Al(acac) adsorbed on Al-terminated Ni2Al3(10-11), acac: acetylacetonate | r2SCAN+rVV10//rev-vdW-DF2 (remark: the same calculation in rev-vdW-DF2 missed its lab check) | formation energy (against Al(s), CH4(g), H2O(g) and H2(g)) 3.07 eV
Hf(N(CH3)2)2(NH2)Cp adsorbed on Hf/N-terminated HfN(100) | RPBE//rev-vdW-DF2 (remark: the same calculation in rev-vdW-DF2 missed its lab check) | formation energy (against Hf(s), CH4(g), NH3(g) and H2(g)) 8.41 eV
MeCp-precovered Ir(111) (1.9 ligands/nm²) with adsorbed CH2OH, supercell area of 1.61 nm² | optB88-vdW//rev-vdW-DF2 (remark: the same calculation in rev-vdW-DF2 missed its lab check on clean surfaces) | formation energy (against CH4(g), H2O(g) and H2(g)) 0.91 eV
O-precovered Ru(10-15) (8.9 O per nm²) with adsorbed HCO, supercell area of 1.35 nm² | optB88-vdW//rev-vdW-DF2 (remark: the same calculation in rev-vdW-DF2 missed its lab check on clean surfaces; the layer rearranges into a higher form than its reference, and a lower one may exist; the search may have missed a lower arrangement of the layer) | formation energy (against CH4(g), H2O(g) and H2(g)) 1.45 eV | change in adsorption energy from the clean surface (positive if weaker) 0.74 eV
atomic Cu adsorbed on Al-terminated θ-CuAl2(001) precovered with 6.2 C2H5 per nm², 1.46 nm² cell | r2SCAN+rVV10//rev-vdW-DF2 (remark: the same calculation in rev-vdW-DF2 missed its lab check on clean surfaces; the surface itself rearranges; the layer rearranges into a lower form than its reference; an adsorbed atom has sunk below the surface) | formation energy (against Cu(s)) -0.20 eV | change in adsorption energy from the clean surface (positive if weaker) -0.59 eV
SiClI2 adsorbed on Si-terminated HfSi(210) (axes b < c < a) | optB88-vdW//rev-vdW-DF2 (remark: the same calculation in rev-vdW-DF2 missed its lab check; some starts fell apart, so it may be short-lived) | formation energy (against HCl(g), SiH4(g), HI(g) and H2(g)) -4.70 eV
O_i near the a-Al2O3/a-In3GaZn2O8 interface, 6.2 Å into the amorphous In3GaZn2O8 from interface 2, bonded to 1 In + 2 O at charge +2, bonded to 2 In + 1 Zn at charge -2, Fermi level at the VBM of amorphous In3GaZn2O8, against O2 molecules | HISS (remark: one site in one model; not converged with the cell's size; not checked against measurements) | formation energy (charge +2) -2.57 eV
a Ga vacancy near the interface of pseudomorphic Al0.25Ga0.75N on GaN(0001), 1.0 Å into the GaN from interface 1, the Ga face, (0001), of GaN against Al0.25Ga0.75N, at a site bonded to 4 N, Fermi level at the VBM of GaN, against α-Ga | HSE06 (remark: one site in one model; a broken-symmetry spin state; a hybrid's energy for a metal is a doubtful reference; not checked against measurements) | formation energy (charge +1) 7.14 eV
fluorine-on-oxygen substitutional defect in amorphous indium-gallium-zinc oxide (In:Ga:Zn molar ratio of 10:1:1), original site bonds O–Ga 1.83 Å, O–Zn 1.94 Å, O–In 2.13 Å, EF = E_CBM, chemical potentials from ½F2 and ½O2 | DD-PBE0 (remark: a learned potential made the glass; not checked against measurements; one site in one model; may include the glass's own relaxation; includes a lasting rearrangement of the glass) | formation energy (charge +1) -1.65 eV
COOH adsorbed on Mo(110) already carrying 4.5 N(CH3)2 adsorbates per square nanometre, supercell area of 1.12 nm² | r2SCAN+rVV10//rev-vdW-DF2 (remark: the same calculation in rev-vdW-DF2 missed its lab check on clean surfaces; the layer rearranges into a higher form than its reference, and a lower one may exist) | formation energy (against H2O(g), CH4(g) and H2(g)) 1.08 eV | change in adsorption energy from the clean surface (positive if weaker) 0.48 eV
cyclo[CCHCHCHCHCH] adsorbed on Si-terminated Mo3Si(110) precovered with 17.7 Si per nm², supercell area of 1.35 nm² | r2SCAN+rVV10//rev-vdW-DF2 (remark: the same calculation in rev-vdW-DF2 missed its lab check on clean surfaces; the surface itself rearranges; the search may have missed a lower arrangement of the layer) | formation energy (against CH4(g) and H2(g)) 6.74 eV | change in adsorption energy from the clean surface (positive if weaker) -0.29 eV
interstitial O atom near the interface of a HfSiO4 layer on Si(001), 0.8 Å into the Si from interface 2, the lower (001) face of Si against HfSiO4, bonded to 2 Si at charge 0, bonded to 1 Hf + 1 Si at charge -2, Fermi level at the VBM of Si, against O2 molecules | r2SCAN (remark: one site in one model; not checked against measurements) | formation energy (charge 0) -3.66 eV
Ni(cyclo[CCHCHCHCH])(CH2CHCH2) adsorbed on Ni/Si-terminated NiSi(010) (axes b < a < c) | RPBE//rev-vdW-DF2 (remark: the same calculation in rev-vdW-DF2 missed its lab check; an adsorbate's ring lies on the surface, and has nearly left its metal) | formation energy (against Ni(s), CH4(g) and H2(g)) 9.64 eV
Ga on Si's site near the interface of amorphous SiO2 on amorphous InGaZnO4, 5.7 Å into the amorphous SiO2 from interface 1, at a site bonded to 4 O, Fermi level at the VBM of amorphous InGaZnO4, against α-Ga and Si | HSE06 (remark: one site in one model; a hybrid's energy for a metal is a doubtful reference; not checked against measurements) | formation energy (charge +1) 6.38 eV | formation energy (charge 0) 6.42 eV | formation energy (charge -1) 7.13 eV
atomic H adsorbed on Al/Rh-terminated RhAl(110) precovered with 5.9 Al(CH3) per nm², 1.01 nm² cell | rev-vdW-DF2 (remark: this method missed its lab check on clean surfaces) | formation energy (against H2(g)) 0.00 eV | change in adsorption energy from the clean surface (positive if weaker) 0.50 eV
self-trapped holes (a peroxide at charge +2) in amorphous Ga-Zn oxide (Ga:Zn = 1:1), on atoms at most a few Å from an O site at the VB maximum, starting bond distances to Ga/Zn/Zn = 1.85/1.92/2.04 Å, EC − EF = 0, ref. perfect film | HISS (remark: a learned potential made the glass; not checked against measurements, and a related check on crystals missed; one site in one model) | formation energy (charge +2) 4.96 eV